a-In-Ga-Sn-O (In:Ga:Sn = 4:1:1) containing an H_i defect, mean value over the sites; HSE (remark: a learned potential made the glass; not checked against measurements); minimum single-hop proton migration barrier to another O, q = +1 0.82 eV